MACE-MPA-0 (machine-learned potential) gives rhombohedral MgSc2HfO6 in R3 a ΔHf of -3.5 eV per atom.
HSE06 hybrid DFT gives cubic TiAg2In in Fm-3m (remark: doubtful: it includes the strain energy of another functional's geometry) a ΔHf of 0.0 eV per atom.
r2SCAN+D3(BJ) predicts that In2BiSbSe4Te2 in Cm has a ΔHf of -0.5 eV per atom.
WC gives cubic LiMgHgP in F-43m a ΔHf of -0.5 eV per atom.